DFT results

At the HISS level, PdNiGe<sub>2</sub> (P2<sub>1</sub>/m) (-3.6% uniaxial strain along [001], other dimensions held) shows a calculated band gap of 0.00 eV. At the PET-OMat-S (machine-learned potential) level, Pt<sub>2</sub>PdSi<sub>2</sub> (P4/mbm) (remark: without LO-TO splitting) shows a highest zone-center phonon of 406 cm⁻¹. According to mBEEF, SO3 (P21/c) (+6.75% shear strain between [001] and [010]) has a hole mass (harmonic mean over directions) of 3.981 m_e and a median energy of the optical transitions of 11.53 eV. According to DFT (PBEsol), Sr<sub>4</sub>Ni<sub>3</sub>P (Pmm2) has a formation energy of -0.31 eV per atom. At the DFT-LDA level, W<sub>2</sub>Si<sub>3</sub>C<sub>5</sub> (Imm2) (-1.5% uniaxial strain along [010]) shows a density of states within about 0.2 eV of the Fermi level of 0.431 states/eV per atom. According to r2SCAN meta-GGA, Sr<sub>2</sub>TiPtO<sub>6</sub> (Fm-3m) has a median energy of the optical transitions of 5.574 eV. According to HSE06+D3, OsO4 (C2/c) (at 1.5 GPa) (remark: doubtful: two programs disagree under rev-vdW-DF2) has a calculated smallest direct gap of 4.620 eV. At the r2SCAN meta-GGA level, TaNbCo<sub>4</sub> (P6<sub>3</sub>mc) (no spin) shows a volume of 12.4 Å³ per atom. At the HSE06 hybrid DFT level, Y<sub>3</sub>ScBi<sub>4</sub>O<sub>12</sub> (Pm) shows a calculated band gap of 3.40 eV. According to DFT (PBEsol), Pb<sub>2</sub>Mg<sub>6</sub>Se<sub>4</sub>Te<sub>3</sub>S (Fmm2) (-3% biaxial strain in the (001) plane) has an energy relative to the unstrained cell of 5.271 meV/atom and a mean in-plane stress, positive in tension of -0.942 GPa. According to HSE12, Y<sub>2</sub>PdMn<sub>3</sub>Sn<sub>4</sub> (P-4m2) has a calculated band gap of 0.00 eV. According to PET-MAD-S 1.6 (machine-learned potential), La<sub>4</sub>Zn<sub>2</sub>Ga (R-3m) has a volume of 29.2 Å³ per atom.